## reconstructed β-Si₃N₄(0001) without any termination, one impact of a neutral 25 eV Ar atom, incident along the normal, on a line that passes 0.67 Å from N 0.5 Å below the top and 1.64 Å from Si 0.9 Å below the top, slab at 0 K
r²SCAN molecular dynamics results
remark: one trajectory, not a mean
largest depth attained by Ar along the inward normal from the uppermost host atom (negative above it): 1.06 Å
closest-approach distance r_min of the projectile to any nitrogen atom: 1.72 Å
closest-approach distance r_min of the projectile to any silicon atom: 2.10 Å
highest recoil energy among the slab's silicon atoms: 2.16 eV
highest recoil energy among the slab's nitrogen atoms: 5.03 eV